Calculations on In2TeS4 [#87] with r²SCAN+rVV10 yield a distance to the next valence band of 0.36 eV.
With r2SCAN, we obtain for Y3Rh4Ga2 [#12] (remark: metallic, and in good metals electrons carry most of the heat) a bulk over shear modulus of 3.35, a longitudinal sound speed of 4.54 km/s, a transverse sound speed of 2.10 km/s, a mean sound speed of 2.36 km/s, a Debye temperature of 262 K and a minimum lattice thermal conductivity of 0.67 W/(m K).
With HSE06, we obtain for Rb2HCl [R-3m] a theoretical least direct gap of 4.91 eV and a theoretical band gap with spin-orbit coupling of 4.52 eV.
With GW (G0W0 from r²SCAN), we obtain for SiAsS [P-1] a theoretical least direct gap of 2.88 eV, a quasiparticle weight at valence top of 0.78, a quasiparticle weight at conduction bottom of 0.79, a theoretical band gap with spin-orbit coupling of 2.32 eV and a theoretical least direct gap with spin-orbit coupling of 2.88 eV.
Calculations on MoNiSi [P21/m] with r2SCAN yield a mean Bader charge (Mo) of 0.56 e, a mean Bader charge (Ni) of -0.46 e and a mean Bader charge (Si) of -0.11 e.
Calculations on C16H12N2O4S [#2] with r2SCAN yield a r2SCAN gap without the coupling of 2.59 eV.
Calculations on PaOBr2 [#160] with HSE06 yield a theoretical least direct gap of 2.09 eV.
With r2SCAN, we obtain for Mn5Co [#12] a plasma frequency of 3.37 eV, a rms Fermi velocity of 3.47 ×10⁵ m/s, a resistivity times mean free path of 16.2 ×10⁻¹⁶ Ω m², a lowest plasma frequency of 1.80 eV, a highest plasma frequency of 3.96 eV and a resistivity times mean free path along best axis of 11.9 ×10⁻¹⁶ Ω m².
Calculations on Rb2CeSc2Se6 [#12] with r²SCAN+rVV10 yield an elastic constant (C46) of 6.7 GPa.
Calculations on MgGa [#123] with r2SCAN yield an interband ε2 (3 eV) of 13 and an interband ε2 (5 eV) of 2.0.
With r2SCAN, we obtain for LiCm2OsO6 [#14] an other spins edge below the valence band top of 0.77 eV and an other spins edge above the conduction band bottom of 2.20 eV.
With r²SCAN+rVV10, we obtain for gadolinium chloride [#63] a field gradient Vzz (Gd) of -9.37 ×10²¹ V/m², a field gradient's asymmetry (Gd) of 0.21, a quadrupole coupling size (Gd) of 288 MHz and a highest NQR line (Gd) of 145 MHz.